Computed values

The indium-silicon pair (In_Si–Si_i) in diamond cubic Si (charge 0, spin 1/2, about Cs symmetry, nucleus: Si with 6 Si at 2.46 to 2.80 Å and 1 In at 2.52 Å, part of the defect and with the most spin) was studied in HSE06 (remark: probably depends on the cell's size), where its ∫(ρ↑ − ρ↓) dV over the atom's Voronoi cell equals 0.167 electrons, its s-orbital spin population in the atom's PAW sphere equals 0.004 electrons, its site-projected net spin of p character (PAW sphere) equals 0.059 electrons and its d contribution to the site's PAW-sphere spin magnetisation equals 0.004 electrons.